[r2SCAN+rVV10] α-cristobalite SiO2(101) with a single-silanol density of 4.9 nm⁻², band of the O-H stretch of weakly hydrogen-bonded OH bonded to Si (one mode per cell) at the reacting site after the step O-HfCl3* + H2S → O-HfCl2(SH)* + HCl (earlier: HfCl4 binds at O-H and loses Cl as HCl), cell area 1.6 nm² (remark: the product may have lower forms): ⟨d⟩ of the stretching bonds = 0.980 Å, Cartesian interatomic force constant along the bond = 40.0 eV/Å², hydrogen-to-sulfur distance in the hydrogen bond = 2.23 Å
[r2SCAN+rVV10] Si(001)-2×1 surface without adsorbates, band of the Si-P stretch of PH2 bonded to Si (mixed with the motion of the slab's own bonds; one mode per cell) at the reacting site after the step PH3(g) → PH2* + H* (at the two atoms of one dimer (bare Si and bare Si)), cell area 2.4 nm² (remark: the product may have lower forms): ⟨d⟩ of the stretching bonds = 2.269 Å, Cartesian interatomic force constant along the bond = 9.3 eV/Å², assigned motion's contribution to the vibrational band = 73 %
[rev-vdW-DF2] β-Si3N4(0001) functionalized with NH2 at 6.0/nm² and NH at 6.0/nm², band of the symmetric N-H stretch of weakly hydrogen-bonded NH2 bonded to Si (2 modes per cell) at the reacting site before the step N-H* + SiMe2(NMe2)2 → N-SiMe(NMe2)2* + CH4, cell area 1.5 nm²: ⟨d⟩ of the stretching bonds = 1.021 Å